1. SrMnRhGe₂ (I-4m2), (100) slab, 4.1 Å film: DFT-r2SCAN (remark: doubtful: it includes the strain energy of another functional's geometry) surface formation energy 1.15 J/m2
2. Sc₂Sb (P4/nmm), (101) slab, 14.7 Å film: DFT-HSE06 (remark: doubtful: it includes the strain energy of another functional's geometry) surface formation energy 1.53 J/m2